Calculated properties

| formula | case | theory | remark | result |
|---|---|---|---|---|
| clean α-Al2O3(0001) surface | surface Al atom (bonded to 6 O; 1.3 Å below the surface's top heavy atom; one of 7 alike) | r2SCAN ΔSCF on r2SCAN+rVV10 geometries | its calibration, in a metal, may not carry over | core-level Al 2p3/2 binding energy (from the vacuum level, calibrated to one measured line) 78.65 eV |
| bare RuAl(110) | Al atom (bonded to 3 Cl, and to 2 Ru and Al of the surface) of intact adsorbed AlCl3, coverage 1.00 per nm² | RPBE ΔSCF on r2SCAN+rVV10 geometries | its lab check passed, but had no case like this; its calibration, in a metal, may not carry over; at best metastable, as a reacted form is lower | core-level Al 2p3/2 binding energy (from the Fermi level, calibrated to one measured line) 73.87 eV |